| Formula | Space group | System | Functional | Remark | Result |
|---|---|---|---|---|---|
| Hf₃Zr₂MnGaSb₂ | Amm2 | no spin | DFT-HSE06 | - | mean atomic volume 20.8 Å3/atom |
| silver mercury indium sulfide (AgHg₂InS₄) | Pmn2₁ | - | MACE-MPA-0+D3(BJ) (machine-learned potential) | without LO-TO splitting | highest phonon wavenumber at q = 0 (without LO–TO splitting) 301 cm^-1 |
| Ti₅In₃ intermetallic | Cmmm | - | DFT-r2SCAN | - | lowest q = 0 optical phonon frequency ν_opt (minus sign if imaginary) 91.07 cm^-1 |
| ZrTiSe₂Te₂ | P3m1 | - | r2SCAN+rVV10 | doubtful: it includes the strain energy of another functional's geometry | ΔE_f -1.17 eV per atom |